r2SCAN+rVV10 run on clean Si(001)-2×1 (4-dimer supercell), neutral Sb atom on Si's site, 1.18 nm² surface cell finished: average Sb–host bond length for Sb in the sixth atomic layer = 2.56 Å, mean length of the Sb atom's bonds to the host (in the ninth atomic layer) = 2.55 Å
ωB97M-V//ωB97X-D3(BJ) run on gas-phase dissociation Rh(NMe2)⁺ → Rh + NMe2⁺ (remark: not checked against measurements; a ground state's spin is unsure; an atom's spin-orbit lowering may be too small; the ion is taken intact, though it has a lower isomer) finished: energy of dissociation at 0 K = 4.39 eV
r2SCAN+rVV10 run on AlCl3 adsorbed on α-cristobalite SiO2(101) with 4.9 F per nm², coverage 0.61 per nm², intact (remark: not checked against measurements; counts from the monomer, though the vapour can be largely dimers) finished: binding energy to the surface (negative if bound) = -0.73 eV
r2SCAN+rVV10 run on Ru (0001), bare, reaction C3H7O* → C3H6 + O* + H* at a full inhibitor layer of isopropanol (bound by iPrOH → C3H7O* + ½ H2; 3.8 per nm²), 1.57 nm² supercell (remark: the saddle may be that of another motion) finished: transition-state Bader charge of the reacting Ru atom = 0.20 e, transition-state Bader charge of the reacting C atom = 0.00 e, transition-state Bader charge of the reacting O atom = -0.92 e
CCSD(T)//ωB97X-D3(BJ) run on gaseous Co(OH), name: hydroxocobalt (remark: not checked against measurements; not a one-electron transition, so may not be a spectrum's first strong band) finished: IE_v = 8.02 eV
B3LYP-D4/C-PCM run on second intermediate in the aqueous cleavage of the Si-O bond of Si(NH2)(OH)2-OSiH3 (a cluster model of silicon oxynitride) by water (helped by H3PO4), 3 further explicit waters, etchant at 1 mol/L, associative path; at this point: adduct finished: distance between the central Si and the leaving O = 1.730 Å
HSE06 (partly with r2SCAN force constants) + T-matrix and Boltzmann transport run on beta-gallia, N-on-O substitution, N off-center from the threefold O site adjoining two tetrahedrally coordinated Ga, charge state +1, at 1×10²⁰ defects cm⁻³, direction-averaged, excluding scattering by free carriers (remark: the same calculation in r2SCAN missed its lab check on dopants that give free carriers) finished: lattice thermal conductivity at 300 K with defect scattering from the mass difference only = 16.2 W/(m K)
DFT-LDA run on zinc blende AlN with Ca on 8.33% of the cation sites and Hf on 8.33% of the cation sites, stress-free, one quasi-random Al40Ca4Hf4N48 cell (remark: not checked against measurements) finished: relative energy (wurtzite phase = 0) = 59.1 meV per formula unit
optB88-vdW//rev-vdW-DF2 run on reaction MoH(Cp)* → Mo(Cp)* + H* on Si-terminated tetragonal MoSi2(112) (remark: this method puts whole depositions too far uphill) finished: energy change of the surface reaction, each species adsorbed on its own = -0.88 eV
scalar-relativistic LDA run on isolated He⁰–Li⁰ atom pair, lowest electronic state found, relative to the separated-atom limit (remark: not checked against measurements) finished: V(r = 1.2 Å) = 1.283 eV, V(r = 1.3 Å) = 0.851 eV, V(r = 1.4 Å) = 0.592 eV, V(r = 1.5 Å) = 0.436 eV, V(r = 1.6 Å) = 0.341 eV, V(r = 1.8 Å) = 0.237 eV
PBEsol + non-self-consistent spin-orbit coupling on rescaled r2SCAN geometries run on Ta (tantalum metal) (Im-3m), freestanding 1.81-nm-thick (111)-oriented thin film, 19 ML, T = 300 K, I ∥ [1-21] (remark: not checked against measurements; functionals differ widely on its moments) finished: ballistic conductance per unit width = 15.7 G₀/nm, ballistic Landauer conductance per cross-sectional area G/A = 0.678 ×10¹⁵ S/m², conductance per unit cross section relative to bulk in the ballistic limit = 0.372, conductivity relative to bulk at the same constant relaxation time = 0.141
r2SCAN-D4/SMD//B3LYP-D4 run on aqueous Hf(OH)3-OHf(OH)3 + OH⁻ reaction (Hf–O cleavage, HfO2 cluster model), hydrolytic pathway, 1 M etchant, 4 added explicit waters (remark: this method missed its lab check; the change with temperature is unreliable; the metal has fewer neighbors than in many solids, so may react far more easily than its film; the metal may hold too few waters; ωB97M-V's barriers on metals are below measured ones; forms with a further bridge, which can be much lower, were left out) finished: lg(k/s⁻¹) per bond from Eyring theory at 80 °C and c(etchant) = 1 mol/L = 6.0
LDA on r2SCAN+rVV10 geometries run on vacuum-separated ZrO2 (101) slab containing 6 cation planes and constructed from the tetragonal structure (space group P42/nmc), Miller indices based on a 3.6 × 3.6 × 5.2 Å unit cell, unpassivated, 2 La_Zr + 1 V_O per 45 Å² cell, La in the surface cation layer (remark: not checked against measurements) finished: La dissolution energy from hexagonal-phase La2O3, with monoclinic ZrO2 as by-product = -1.052 eV per La, doping-induced shift of the dopant-side vacuum level relative to the far-side vacuum level = -0.44 eV
r2SCAN meta-GGA run on TiN(001)/a-HfO2/TiN(001) stack with an interstitial O, z = 9.0 Å from the electrode's outer plane, interface 1, within a-HfO2, 8.6×10¹³ cm⁻² (remark: one site in one model) finished: charge state q(EF = EF,electrode) = -2 e, number of electrons the electrode gains from the defect, from Bader analysis = -0.91, charge state of the O atom by Bader charge partitioning = -1.31 e, minimum bond length at the O atom (O–Hf bond) = 2.01 Å
r2SCAN meta-GGA run on Si dangling bond with back-bonds to two Si and one O near the interface between SiO2 and Si0.75Ge0.25(001) pseudomorphic to Si, 0.7 Å into the Si0.75Ge0.25 from interface 2, total charge +1, reaction: Si-H → bare Si + H in a nearby bond (remark: one path at one site in one model; the same calculation in HSE06 missed its lab check) finished: energy of the transition state relative to the final state = 0.71 eV
r2SCAN meta-GGA run on Lu adatom on the Lu/Si-terminated (001) surface of CrB-type LuSi, non-reconstructed surface (remark: this method missed its lab check on pure metals' adatoms; uses lower magnetic states in which it wasn't relaxed; this ideal face wouldn't be stable in equilibrium) finished: migration barrier along [100] = 1.58 eV, activation energy for diffusion along [100] (formation + migration), stoichiometric crystal at 300 °C = 3.22 eV, migration barrier perpendicular to [100] = 1.61 eV, total activation energy of diffusion (E_form + E_mig), direction perpendicular to [100], stoichiometric crystal at 300 °C = 3.25 eV